InGaAl2O6 (C2/c), (100) surface, 8.0 Å film / HSE06 / calculated electronic band gap: 3.81 eV
Y5RuAg4, (101) slab, ~10 Å thick, indexed on the ordered crystal's axes, outermost Ag replaced by Cu / HSE06 / calculated electronic band gap: 0.00 eV
orthorhombic Ge2N2O (Cmc2_1), rhenium-for-germanium substitution (Re_Ge), 25% Re-doped / vdW-DF-C09 / calculated HOMO-LUMO gap: 0.082 eV
W2Mo2GeSi7 (P4mm), neutral Mo vacancy (next to 10 Si), 48-atom cell / r2SCAN / average nearest-neighbor outward relaxation at the defect site: -0.033 Å / maximum change in position of a host atom: 0.041 Å
tetragonal Co2WSi2 (I4/mmm), (100) surface plane, d_slab = 3.5 Å / r2SCAN / vacuum work function: 4.73 eV
monoclinic Rb2CdZn2O4 (C2/m), neutral oxygen interstitial (O_i), 36-atom supercell, elemental reference states / PBEsol / defect formation enthalpy ΔHf: 0.54 eV
tetragonal IrAu8 (I4/mmm) / PBEsol / average DOS within approximately ±0.2 eV of the Fermi level: 0.523 states/eV per atom
cubic Be3ZnSe4 (P-43m) / PBEsol+U / calculated widest DOS gap near the Fermi level EF: 2.599 eV / calculated HOMO-LUMO gap: 2.599 eV
RuNi6Cu (P4/mmm), neutral Ru vacancy, 32-atom cell, from the pure elements / r2SCAN (remark: doubtful: it includes the strain energy of another functional's geometry) / defect formation enthalpy ΔHf: 1.03 eV
trigonal vanadium ditelluride (VTe2) (P-3m1), platinum-for-vanadium substitution (Pt_V), 1-in-9 replacement / BEEF-vdW (remark: doubtful: it includes the strain energy of another functional's geometry) / ΔE_sub: -0.33 eV
cubic manganese diantimonide (MnSb2) (Pa-3), (111) surface plane, d_slab = 7.5 Å / HSE06 (remark: doubtful: it includes the strain energy of another functional's geometry) / specific surface energy: 0.53 J/m^2
tetragonal CuAuSn (I4/mmm) / HSE03 / calculated electronic band gap: 0.00 eV
In2GaP3 (Cm), neutral P vacancy (site 1 of 6), 36-atom cell, from the pure elements / vdW-DF2 (remark: doubtful: it includes the strain energy of another functional's geometry) / defect formation enthalpy ΔHf: 1.95 eV
rhombohedral InAlSe3 (R3m) / HSE06+D3(BJ) / average electron effective mass: 0.15 m_0
rhombohedral ordered Ba0.25Ca0.75Al2 (R3m), neutral aluminum monovacancy (V_Al) (site 3 of 4), 48-atom supercell, elemental reference states / optB88-vdW (remark: doubtful: it includes the strain energy of another functional's geometry) / defect formation enthalpy ΔHf: 1.24 eV
triclinic NbMo3Se7Te (P1), scandium-for-molybdenum substitution (Sc_Mo) (next to 5 Se and 1 Te), 1-in-6 replacement / HSE06+D3(BJ) / average DOS within approximately ±0.4 eV of the Fermi level: 0.379 states/eV per atom
hexagonal MgCo6P4 (P-6m2) / BEEF-vdW / average DOS within approximately ±0.4 eV of the Fermi level: 0.613 states/eV per atom
trigonal NaMgCuF6 (P312) / PBEsol / magnetic moment: 0.22 μB per atom
monoclinic UV2O6 (C2/m) / PBEsol / average distance from V to its 6 nearest neighbors: 1.939 Å
tetragonal Ni9Ga2As (P4/mmm), neutral gallium monovacancy (V_Ga), simulation box of 48 atoms / r2SCAN / average nearest-neighbor outward relaxation at the defect site: -0.046 Å / maximum change in position of a host atom: 0.061 Å
BaTiV2O8 (P-3m1) / PBEsol / calculated widest DOS gap near the Fermi level EF: 2.308 eV / calculated HOMO-LUMO gap: 2.308 eV
orthorhombic KCd2F5 (Immm), (100) surface plane, d_slab = 5.2 Å / HSE06 / ionization potential (IP): 8.07 eV
GdCu (Pm-3m), (110) surface, 7.3 Å film / HSE06 / vacuum work function: 3.16 eV
tetragonal V5RhPt4 (P4/mmm), (110) surface plane, d_slab = 5.7 Å / PET-OMat-S (machine-learned potential) / specific surface energy: 2.55 J/m^2
monoclinic Ti2NiP (P2_1/m), (100) surface plane, d_slab = 9.1 Å / r2SCAN / specific surface energy: 2.41 J/m^2
tetragonal Ta2MnRu (P4/mmm) / LDA (VWN) / magnetic moment: 0.00 μB per atom
Hf2GaAl3 (R-3m), neutral Hf-on-Ga antisite, 24-atom cell / r2SCAN+SOC / average DOS within approximately ±0.4 eV of the Fermi level: 0.424 states/eV per atom
monoclinic magnesium metavanadate (MgV2O6) (C2/m), scandium-for-vanadium substitution (Sc_V), 1-in-6 replacement / LDA+U (remark: doubtful: the run may have ended in a false, metastable or unconverged electronic or spin state) / cell spin magnetic moment: 0.194 Bohr magnetons / largest single-site spin moment (m_max): 0.268 Bohr magnetons
tetragonal LaPd6Bi (P4/mmm), nickel-for-palladium substitution (Ni_Pd) (next to 4 La and 8 Pd), 1-in-24 replacement / PBEsol / ΔE_sub: 1.05 eV
orthorhombic Ti6RuCu5 (Cmm2), (010) surface plane, d_slab = 6.5 Å / PBEsol / specific surface energy: 1.91 J/m^2
monoclinic Sn3Si8C3 (Cm), bismuth-for-tin substitution (Bi_Sn) (site 2 of 3), 1-in-9 replacement / HSE06 / average DOS within approximately ±0.4 eV of the Fermi level: 0.138 states/eV per atom
4H-silicon carbide, neutral silver at an interstitial site (Ag_i), simulation box of 72 atoms / HSE06 / calculated widest DOS gap near the Fermi level EF: 2.972 eV / calculated HOMO-LUMO gap: 0.000 eV [lab value: undoped SiC (4H, P63mc): band gap = 3.26 eV (indirect)]